Calculated properties

amorphous In-Ga-Zn oxide (In:Ga:Zn = 2:1:3), Zn atom (bonded to 5 O; 3.73 Å from the defect) at an O vacancy with one H 3.6 Å away (charge -1; as H on metal; the missing O was bonded to 1 In, 2 Ga and 1 Zn; the metals nearest to the vacant site are Ga at 1.3 Å, In at 1.7 Å, Zn at 2.7 Å, Ga at 3.1 Å and Zn at 3.3 Å) / HSE06 on r2SCAN geometries (remark: such values missed their lab check; a learned potential made the glass; metals trap two of the electrons, and in HSE06 such forms are almost never as stable as charge +1) / ⁶⁷Zn NMR quadrupolar coupling parameter C_Q 15.1 MHz
amorphous gallium-zinc oxide (1:1 Ga:Zn), Zn atom (bonded to 4 O; 3.74 Å from the defect) at an O vacancy holding two H (charge +2; as one H on metal and a hydroxyl; the missing O was bonded to 2 Ga and 1 Zn; nearest metals Zn at 1.7 Å, Ga at 1.8 Å, Ga at 3.0 Å, Ga at 3.1 Å and Ga at 3.6 Å) / LAK on r2SCAN geometries (remark: such values missed their lab check; a learned potential made the glass; includes a lasting rearrangement of the glass) / ⁶⁷Zn NMR quadrupolar coupling parameter C_Q 29.1 MHz
amorphous gallium-zinc oxide (1:5 Ga:Zn), Zn atom (bonded to 4 O; 2.88 Å from the defect) at interstitial H (charge -1; as a hydroxyl; nearest metals Zn at 2.3 Å, Zn at 2.3 Å, Zn at 2.4 Å, Zn at 2.6 Å and Zn at 2.9 Å) / r2SCAN (remark: such values missed their lab check; a learned potential made the glass; it may ionize in a larger cell; metals trap two of the electrons, and in HSE06 such forms are almost never as stable as charge +1; includes a lasting rearrangement of the glass) / ⁶⁷Zn NMR quadrupolar coupling parameter C_Q -15.2 MHz / quadrupolar asymmetry parameter η_Q 0.84
amorphous gallium-zinc oxide (1:2 Ga:Zn), Zn atom (bonded to 4 O; 2.94 Å from the defect) at an O vacancy holding two H (charge +2; as one H on metal and a hydroxyl; the missing O was bonded to 1 Ga and 3 Zn; nearest metals Zn at 1.7 Å, Zn at 2.0 Å, Zn at 2.9 Å, Ga at 3.0 Å and Zn at 3.1 Å) / LAK on r2SCAN geometries (remark: such values missed their lab check; a learned potential made the glass; includes a lasting rearrangement of the glass) / ⁶⁷Zn NMR quadrupolar coupling parameter C_Q 20.3 MHz
amorphous indium-zinc oxide (1:3 In:Zn), Zn atom (bonded to 4 O at 1.94 to 2.10 Å) (the higher in coupling of 2 such), quenched structure 5, no defects / r2SCAN with semicore states (remark: such values missed their lab check; a learned potential made the glass) / ⁶⁷Zn NMR quadrupolar coupling parameter C_Q -20.7 MHz
amorphous indium-zinc oxide (1:5 In:Zn), Zn atom (bonded to 4 O; 3.93 Å from the defect) at interstitial H (charge -1; as H on metal; nearest metals Zn at 1.7 Å, Zn at 1.7 Å, Zn at 1.9 Å, Zn at 3.1 Å and Zn at 3.2 Å) / r2SCAN (remark: such values missed their lab check; a learned potential made the glass; usually not the lowest form at this charge) / ⁶⁷Zn NMR quadrupolar coupling parameter C_Q 30.6 MHz / quadrupolar asymmetry parameter η_Q 0.67
amorphous indium-zinc oxide (1:2 In:Zn), Zn atom (bonded to 5 O; 3.65 Å from the defect) at interstitial H (charge -1; as H on metal; nearest metals Zn at 1.8 Å, In at 1.9 Å, In at 2.3 Å, Zn at 2.8 Å and Zn at 3.2 Å) / HSE06 on r2SCAN geometries (remark: such values missed their lab check; a learned potential made the glass; usually not the lowest form at this charge; includes a lasting rearrangement of the glass) / ⁶⁷Zn NMR quadrupolar coupling parameter C_Q 16.8 MHz